Calculated properties

LaRuIn (space group C2/m) | r2SCAN | occupation n_5s per In atom 1.1 | occupied In 5s band centre relative to E<sub>F</sub> -5.85 eV | occupation n_5p per In atom 1.9 | occupied In 5p band centre relative to E<sub>F</sub> -2.50 eV
Mg<sub>5</sub>Pt (space group Pmma) | r2SCAN | electronic density of states at the Fermi level N(E<sub>F</sub>) 0.45 per eV per atom
Ag2AlF5 (space group Immm) | r2SCAN shifted to the HSE06 gap | n<sub>a</sub>(589 nm) 1.58 | RI at 589 nm (along b) 1.59 | refractive index n in the crystallographic c direction at λ = 589 nm 1.66
Ca<sub>2</sub>NBr (space group R-3m) | r2SCAN | electric field gradient V<sub>zz</sub> at Ca 1.96 ×10²¹ V/m² | EFG asymmetry parameter η at the Ca site 0.00 | magnitude of e²qQ/h at the Ca site 1.93 MHz | highest Ca NQR frequency 0.413 MHz | electric field gradient V<sub>zz</sub> at N 0.97 ×10²¹ V/m² | EFG asymmetry parameter η at the N site 0.00
FrPuO<sub>4</sub> (space group P4/mmm) | HSE06 | calculated smallest direct band-gap energy E<sub>g</sub>,dir 2.29 eV
K<sub>2</sub>TiW<sub>3</sub>O<sub>12</sub> (space group R-3m) | r2SCAN | occupation n_3p per K atom 6.0 | band center ε_3p − E<sub>VBM</sub> of occupied K states -12.05 eV | occupation n_3d per Ti atom 1.9 | band center ε_3d − E<sub>VBM</sub> of occupied Ti states -2.82 eV | occupation n_5d per W atom 3.0 | band center ε_5d − E<sub>VBM</sub> of occupied W states -4.15 eV
MgZn10In (space group Pmmm) | r2SCAN | energy width ΔE of the hyperbolic window 0.00 eV | ⟨ε<sub>2</sub>^inter⟩ (800–2500 nm) 80
Mg2Ir2Si (space group C2/c) | r2SCAN | electronic density of states at the Fermi level N(E<sub>F</sub>) 0.18 per eV per atom